Task: estimate the r2SCAN + one-dimensional multiphonon theory with HSE06 coupling result for the H–Fe complex (H_i–Fe_Ga) in β-Ga2O3 (Ga site with O coordination number 6 and average bond distance 2.00 Å, supercell moment 5 μB for charge +1, 4 μB for charge 0, metastable atomic arrangement for charge +1) (remark: the host also self-traps holes; other routes probably dominate; such values missed their lab check badly, and real capture can be far faster).
Answer: σp (direct multiphonon, 300 K, q = 0) 7.9e-23 cm²

Q: What does rev-vdW-DF2 give for the band of the antisymmetric deformation of CH3 bonded to Si (6 modes per cell) at the reacting site after the step O-H* + SiMe3(NMe2) → O-SiMe3* + HNMe2 on germanium (100)-(2×1) surface with one OH group and one hydrogen atom per dimer and the groups lined up on one side of the row (A_cell = 1.3 nm²) (remark: not checked against measurements; the product may have lower forms)?
A: The infrared intensity I⊥ (per cell, field perpendicular to the surface plane) is 5.9 km/mol.

Q: What does PBEsol on r2SCAN geometries give for Pd diffusion via vacancies in NbB2 (space group P6/mmm) (occupying the Nb lattice site, associated with a missing Nb atom) (remark: the same calculation in r2SCAN missed its lab check; an upper bound)?
A: The diffusion activation energy at constant vacancy concentration is 5.10 eV.

Q: What does rev-vdW-DF2 give for the reaction CH3O* → HCHO* + H* on N-terminated ε-TaN(10-11) (remark: this method missed its lab check)?
A: The activation energy (Ea) relative to the adsorbed reactant state is 1.19 eV.